Calculated properties

At the HSE06, with r2SCAN's spin-orbit correction level, KGe3As3 (Pnma) shows a calculated band gap in the cell of 1.16 eV.